Computed values

Calculations on a surface Cu atom (bonded to 8 Cu, and to Si of the adsorbate; level with the adsorbate-free surface's top heavy atom; one of 2 alike) beside the adsorbed product of the step SiH2Cl2 → SiH2Cl* + Cl* on bare Cu(100) (coverage 0.99 per nm²) with r2SCAN ΔSCF on r2SCAN+rVV10 geometries (remark: its lab check passed, but had no case like this; the product may have lower forms) yield a Cu 2p3/2 BE (vs. EF, one-point calibration to experiment) of 932.85 eV, a ΔEB(Cu 2p3/2) relative to the substrate line of 0.04 eV, an initial-state contribution to the Cu 2p3/2 core-level shift relative to the substrate peak of -0.07 eV and a final-state relaxation term in BE(Cu 2p3/2) − BE(substrate Cu 2p3/2) of 0.11 eV.